Computed values

BaMgZnBi2 (space group Pnma)
functional: hybrid DFT (HSE06)
calculated band gap: 0.56 eV

LiSbS2 (space group C2/m)
functional: hybrid DFT (HSE06)
calculated band gap: 2.18 eV